Benchmark for ScRh3C (Pm-3m)

Lattice constant a: calculated: r2SCAN 4.069 Å; PBEsol 4.046 Å | measured: 4.017 Å (filled Cu3Au type, slightly carbon-deficient ScRh3C1-x, in equilibrium with Rh and C)